Ni grain-boundary diffusion in fcc Cu along the Σ5 (210)[001] symmetric tilt boundary
functional: DFT (r2SCAN)
remark: this method missed its lab check; may depend on the cell's width
activation energy Q for diffusion parallel to [001], incl. any defect formation: 0.95 eV
activation energy difference relative to bulk diffusion, along the easiest direction: -1.33 eV
effective boundary activation energy with segregation, Q_gb + E_seg, minus the bulk activation energy (lowest-Q direction): -1.33 eV